Within ωB97M-V/SMD//B3LYP-D4, the first transition state in the aqueous cleavage of the Si-N bond of Si(NH2)2F-NHSiH3 (a cluster model of silicon nitride) by water (helped by ethylenediamine) (3 further explicit waters, etchant at 1 mol/L, associative path; at this point: Si-O forms) is found to have a Si–N(leaving group) Wiberg bond index of 0.76, an intrinsic atomic orbital (IAO) charge on the Si center of 1.84 e, a leaving-nitrogen IAO charge of -1.20 e and a Si-O WBO (bond being formed) of 0.10.